Calculated properties

## copper(I) aluminate (CuAlO2) (space group I-42d)
MACE-MPA-0 (machine-learned potential) results
formation energy from the elements: -2.02 eV per atom

## Sc4SiO8 (space group C2/m)
PBEsol results
formation energy from the elements: -3.33 eV per atom